Simulation summary

compound, symmetry, system, method, remark, result
K3H2GeNO3, P-1, "In_Ge defect, site fraction 1/4", DD-RSH-CAM, doubtful, calculated widest gap near the Fermi level 4.592 eV
orthorhombic perovskite calcium zirconate, -, "Ru_Zr defect, site fraction 1/8", DFT (r2SCAN), doubtful, calculated widest gap near the Fermi level 1.061 eV
iron indium selenide, I-4, "Cu_Fe defect, site fraction 1/5", hybrid DFT (HSE06), doubtful, calculated widest gap near the Fermi level 1.187 eV; calculated gap between filled and empty levels 1.187 eV
Gd2Ge2O7, C2/m, "neutral O vacancy (site 3 of 3), 33-atom cell", DSH, -, calculated widest gap near the Fermi level 5.512 eV; calculated gap between filled and empty levels 5.512 eV; net spin moment of the cell 42 μB; largest spin moment on one atom 6.979 μB
Sc4C3, I-43d, -, TPSS, -, calculated widest gap near the Fermi level 0.358 eV; calculated gap between filled and empty levels 0.358 eV
Ga7P6As, R3, "Sn_Ga defect (site 3 of 3), site fraction 1/14", vdW-DF2, -, calculated widest gap near the Fermi level 1.348 eV; calculated gap between filled and empty levels 0.000 eV
Ge7Si, P1, "P substituting for Si, 1 in 4", DFT (r2SCAN), -, calculated widest gap near the Fermi level 0.345 eV; calculated gap between filled and empty levels 0.000 eV
sodium lanthanum titanate, R3, "neutral v_Ti defect (site 1 of 2), 40-site supercell", DFT (r2SCAN), -, calculated widest gap near the Fermi level 1.958 eV; calculated gap between filled and empty levels 0.000 eV